DFT results

formula	space group	method	remark	electronic DOS in a window of about ±0.2 eV centered on the Fermi energy [states/eV per atom]	spin polarization around the Fermi energy [%]	largest single-site spin moment (m_max) [μ_B]
CrMnAs2	Pmn21	HSEsol	doubtful: it relaxed to a cell whose proportions differ from the given one's by over 8%	0.242	72.79	4.080